When Ba3CeFe2O8 [P-3m1] is calculated with r2SCAN+U, the average volume per atom is 17.0 Å3/atom.
We ran r2SCAN on LaScCu2Si2 [P-3m1, #164] and found that its unscreened plasma energy of the conduction electrons is 2.92 eV, its lowest unscreened intraband plasma energy over electric-field directions is 2.18 eV, its lowest plasmon energy ħω_pl is 14.40 eV, its solar absorptance αs (opaque) is 51 %, its VLT (10 nm film) is 26 % and its hyperbolic window width is 0.00 eV.